Simulation summary

Formula & Symmetry & System & Functional & Remark & Distance from gallium to the closest atom in its first coordination shell [Å] & d$_{max}$ from Ga to its first coordination shell [Å] \\
\hline
monoclinic InGaO$_3$ & C2/m & - & DFT-PBEsol & - & 1.830 & 1.874 \\
Ga$_3$AlAs$_4$ & Cm & - & DFT-PBEsol & - & 2.449 & 2.454 \\
ScGaO3 & C2/m & - & DFT-PBEsol & - & 1.837 & 1.866 \\
Ga & I$\bar{4}$3d & +0.5% (111) biaxial strain & DFT (r2SCAN) & doubtful & 2.776 & 2.830 \\
In$_3$GaN$_4$ & Pm & - & DFT (r2SCAN) & - & 1.951 & 2.037 \\
GaAl2 & P-3m1 & +2.4% biaxial strain in the (0001) plane, other dimensions held & DFT-PBEsol & doubtful & 2.906 & 2.933 \\